{"formula": "InGaZnO4", "sg": "P2/m", "case": "substitutional Li on the Zn site, ordered-cation model, N↑ − N↓ equivalent to 1 μB at q = 0 and 0 μB at q = -1", "xc": "DD-r²SCAN", "remark": "from an extrapolated curve; such values missed their lab check", "Franck–Condon relaxation energy in charge state 0 after a vertical transition from charge state -1 [eV]": 1.42, "dimensionless Huang–Rhys coupling constant S for the defect relaxing in charge state 0 from its charge -1 geometry": 49}
{"formula": "hexagonal GaN", "case": "substitutional Mn on the Ga site, total magnetic moment 3 μB for q = +1 and 4 μB for q = 0", "xc": "HISS", "remark": "such values missed their lab check", "Franck–Condon relaxation energy in charge state +1 after a vertical transition from charge state 0 [eV]": 0.59, "dimensionless Huang–Rhys coupling constant S for the defect relaxing in charge state +1 from its charge 0 geometry": 11, "effective phonon energy ħΩ in charge state +1, along the +1/0 configuration coordinate [meV]": 49, "Franck–Condon relaxation energy in charge state 0 after a vertical transition from charge state +1 [eV]": 0.75, "dimensionless Huang–Rhys coupling constant S for the defect relaxing in charge state 0 from its charge +1 geometry": 13, "effective phonon energy ħΩ in charge state 0, along the +1/0 configuration coordinate [meV]": 52}